Simulation summary

* MgAu2SnS4 (P-42m, #111): HSE06 conduction-band effective mass 0.13 m_e
* Rb2CaHgF6 (Fm-3m, #225): HSE06 conduction-band effective mass 0.65 m_e
* Be4ZnS5 (I-4m2, #119): r2SCAN (remark: doubtful) conduction-band effective mass 0.43 m_e
* BaZnMnO4 (Fmm2, #42): PBEsol (remark: doubtful: it relaxed to a cell whose proportions differ from the given one's by over 8%) conduction-band effective mass 0.44 m_e